zinc molybdenum oxide ZnMoO2 [P42/mmc] by r2SCAN+U -> E_f -1.52 eV per atom
KTiO(NO3)3 [P21] by r2SCAN+rVV10 -> E_f -1.15 eV per atom
magnesium zinc nitride MgZn2N2 [P-3m1] by r2SCAN meta-GGA -> E_f -0.32 eV per atom
calcium titanium tantalum nitride Ca4Ti2Ta3N9 [P2/m] by r2SCAN meta-GGA -> E_f -1.53 eV per atom
ordered Ge0.25Si0.75C [Pmn21] by HSEsol -> E_f -0.14 eV per atom
Os-Ir-Al compound OsIr7Al8 [Pm-3m] by r2SCAN meta-GGA -> E_f -1.01 eV per atom
CdIr2Te4 [Fd-3m] by r2SCAN meta-GGA -> E_f -0.35 eV per atom
potassium molybdenum rhenium oxide K2Mo3ReO12 [Fmmm] by r2SCAN meta-GGA -> E_f -2.09 eV per atom